DFT results

DFT (r2SCAN) predicts that trigonal nickel vanadium oxide (Ni2V4O9) (P-3c1, #165) has a K_0 of 214 GPa.

DFT (r2SCAN) predicts that tetragonal Ag8Cd15Al8TaO32 (I-4, #82) has a K_0 of 95 GPa.

DFT (r2SCAN) gives orthorhombic La2CoO4 a K_0 of 137 GPa.

DFT (PBEsol) predicts that cubic ZrNi4Sn intermetallic (F-43m, #216) has a K_0 of 187 GPa.

DFT (r2SCAN) gives rhombohedral calcium gallium oxide (CaGa10O16) (R3m, #160) a K_0 of 177 GPa.

DFT (r2SCAN) predicts that tetragonal barium magnesium germanide (BaMg2Ge2) (I4/mmm, #139) has a K_0 of 48 GPa.

DFT (r2SCAN) predicts that monoclinic sodium nickel oxide (Na2NiO3) (C2/m, #12) has a K_0 of 118 GPa.

DFT (r2SCAN) gives SmZrPt6 (Fm-3m) a K_0 of 209 GPa.

DFT (r2SCAN) gives tetragonal LiAu6Zn2 intermetallic (P4_2/mnm, #136) a K_0 of 121 GPa.

DFT (r2SCAN) gives triclinic Ba7Zn8Hf(CO3)8F16 (P1, #1) a K_0 of 48 GPa.

r2SCAN+rVV10 gives monoclinic terbium iron silicide (Tb2FeSi2) (C2/m, #12) a K_0 of 95 GPa.

DFT (r2SCAN) gives M'-TmTaO4 a K_0 of 158 GPa.

r2SCAN+rVV10 predicts that hexagonal Co5Ni intermetallic (P-62m, #189) has a K_0 of 236 GPa.

DFT (r2SCAN) gives cubic cesium indium fluoride (CsInF3) (Fm-3m, #225) a K_0 of 38 GPa.

DFT (r2SCAN) predicts that trigonal palladium germanide (Pd25Ge9) (P-3, #147) has a K_0 of 170 GPa.

r2SCAN+rVV10 gives monoclinic Ag2HgSiSeS3 (Pc, #7) a K_0 of 50 GPa.

DFT (r2SCAN) predicts that hexagonal LaHSiO3 (P-62c, #190) has a K_0 of 106 GPa.

r2SCAN+rVV10 gives Zn2Te3O8 (C2/c) a K_0 of 55 GPa.

r2SCAN+rVV10 gives Ba3MgO (Pm-3m) a K_0 of 29 GPa.

DFT (r2SCAN) predicts that monoclinic Ti3VMo intermetallic (P2_1/m, #11) has a K_0 of 128 GPa.

DFT (r2SCAN) predicts that hexagonal NdMgGa intermetallic (P-62m, #189) has a K_0 of 59 GPa.

DFT (r2SCAN) predicts that HfNbO4 (I41md) has a K_0 of 231 GPa.

r2SCAN+rVV10 predicts that orthorhombic BaCa2Pt intermetallic (Cmcm, #63) has a K_0 of 23 GPa.

DFT (r2SCAN) gives V2Mo2O11 (R-3m) a K_0 of 58 GPa.